With a fit to the RPA's screening (on r2SCAN's bands), we obtain for chalcopyrite lithium aluminum ditelluride a screening parameter μ of 1.11 Å⁻¹.
Calculations on AlTiO3F in P4_2/m with DFT (r2SCAN) yield a compression modulus of 198 GPa.